| Crystal | Space group | Case | Method | Remark | Result | experiment |
|---|---|---|---|---|---|---|
| KCuVN2 | P-4m2, tetragonal | (001) biaxial strain, ε = -1% | SevenNet-0 (machine-learned potential) | - | E_strain 1.374 meV/atom; average in-plane stress (tensile positive) -1.490 GPa | - |
| h-magnesium monoxide | - | (11-20) biaxial strain, ε = -2.4% | PET-OMat-S (machine-learned potential) | - | lowest Γ-point phonon frequency excluding acoustic modes (imaginary reported as negative) 283.2 cm^-1 | - |
| SnZnSe2 | - | 2D sheet | GLLB-SC | doubtful | CBM effective mass 0.19 m0 | - |
| barium iron tantalate (Ba2FeTaO6) | Fm-3m, cubic | - | r2SCAN+rVV10 | - | calculated VBM–CBM gap 1.17 eV | - |
| Mn6ZnGeC2 | P4/mmm | - | DFT-LDA | - | density of electronic states g(E) within roughly 0.2 eV on either side of the Fermi level 0.811 states/eV per atom; spin polarization near the Fermi level -23.18 %; largest local magnetic moment (spin contribution) 1.363 Bohr magnetons | - |
| Sc2H3P3O9 | P63/m | -0.75% biaxial strain in the (0001) plane | DFT (PBE) | - | calculated minimum direct band gap 4.730 eV | - |
| CdAgCu2 | P4/mmm, tetragonal | - | DFT (PBEsol) | - | density of electronic states g(E) within roughly 0.2 eV on either side of the Fermi level 0.289 states/eV per atom | - |
| FePd6Ag | P4/mmm | - | EAM (force field) | - | cell volume per atom 14.6 Å3/atom | - |
| CdInGaSe4 | I-4, tetragonal | (110) biaxial strain, ε = -1.5% | DFT (PBEsol) | - | CBM effective mass 0.10 m0 | - |
| Fe | I4/mmm | +2.25% shear strain between [100] and [001] | DFT (PBEsol) | - | magnetization M 0.00 μB per atom | Fe (bct, I4/mmm): saturation moment per atom = 2.2 μB (40 K, 0.8 nm film on MgO(001), Au capped, polarised neutron reflection) |
| Zr2TiPtSi4 | Pm, monoclinic | (100) biaxial strain, ε = +1% | CHGNet 0.3.0 (machine-learned potential) | - | E_strain 0.924 meV/atom; average in-plane stress (tensile positive) 0.860 GPa | - |
| W2MoS9 | Cmmm, orthorhombic | - | WC | - | density of electronic states g(E) within roughly 0.4 eV on either side of the Fermi level 0.605 states/eV per atom | - |
| zinc-blende CdTe | F-43m | - | GW (G0W0@LDA) | - | calculated minimum direct band gap 1.404 eV | band gap = 1.45 eV (298 K) |
| GaAlSb2 | P3m1, trigonal | (11-20) biaxial strain, ε = +1% | MACE-MPA-0 (machine-learned potential) | - | cell volume per atom 30.2 Å3/atom | - |
| Co4GeSi3 | Pm | at 16 GPa | DFT (PBE) | - | calculated VBM–CBM gap 0.00 eV | - |
| SnZnO2 | P3m1, trigonal | - | rev-vdW-DF2 | doubtful: the gap is so narrow that the bands may be crossed or inverted | calculated VBM–CBM gap 0.12 eV | - |